With r2SCAN+D4, we obtain for AuIn2Bi (R3m) an electronic density of states near the Fermi level (within about 0.2 eV) of 0.377 states/eV per atom and a Fermi-surface average of vF of 9.169 10⁵ m/s. Calculations on MoTiSe₃Te (Cm, No. 8) (on the lattice of HfTiSe3Te) with r2SCAN-L yield an electronic density of states near the Fermi level (within about 0.2 eV) of 0.878 states/eV per atom. With DFT (LDA), we obtain for Ga₂Mg₅Bi (I4/mmm, No. 139) (+1.6% biaxial strain in the (001) plane) an electronic density of states near the Fermi level (within about 0.2 eV) of 0.409 states/eV per atom. With DFT-PBEsol, we obtain for RuN4 (P-1) an electronic density of states near the Fermi level (within about 0.2 eV) of 0.334 states/eV per atom. With r2SCAN+rVV10, we obtain for MoPt (Pmma) (+1.5% biaxial strain in the (001) plane) an electronic density of states near the Fermi level (within about 0.2 eV) of 0.716 states/eV per atom and a Fermi-surface average of vF of 3.740 10⁵ m/s. With DFT-r2SCAN, we obtain for Ir3Pt2Al5 (P4/mmm) (-1% biaxial strain in the (001) plane) an electronic density of states near the Fermi level (within about 0.2 eV) of 0.233 states/eV per atom, an E(ε) − E(0) of 2.389 meV atom⁻¹ and an average in-plane stress (σxx + σyy)/2 (tensile > 0) of -2.720 GPa. With LAK, we obtain for HNiS₂ (Pmn2₁, No. 31) an electronic density of states near the Fermi level (within about 0.2 eV) of 0.187 states/eV per atom. With DFT-PBEsol, we obtain for TaMoRuCo₄Rh (Amm2, No. 38) (-1.5% uniaxial strain along [100]) an electronic density of states near the Fermi level (within about 0.2 eV) of 0.808 states/eV per atom, an E(ε) − E(0) of 4.251 meV atom⁻¹ and a σ_uniaxial (tensile > 0) of -7.290 GPa. With PBEsol+SOC, we obtain for ScAlSi₂ (P-3m1, No. 164) (on the lattice of LaAlSi2) (remark: doubtful) an electronic density of states near the Fermi level (within about 0.2 eV) of 0.386 states/eV per atom. With DFT-r2SCAN, we obtain for Ti₂VNi₃ (R-3m, No. 166) (+2% uniaxial strain along [1-100]) an electronic density of states near the Fermi level (within about 0.2 eV) of 1.285 states/eV per atom, an E(ε) − E(0) of 3.654 meV atom⁻¹ and a σ_uniaxial (tensile > 0) of 4.548 GPa. With DFT-r2SCAN, we obtain for Ni₂In (Cmcm, No. 63) (-1.5% uniaxial strain along [100]) an electronic density of states near the Fermi level (within about 0.2 eV) of 0.691 states/eV per atom, an E(ε) − E(0) of 0.571 meV atom⁻¹ and a σ_uniaxial (tensile > 0) of -0.737 GPa. Calculations on Ge₃Sn₄ (P-3m1, No. 164) with AM05 (remark: doubtful: the average over energy may be far from the value at the Fermi level itself, and can even change the other way) yield an electronic density of states near the Fermi level (within about 0.2 eV) of 0.494 states/eV per atom.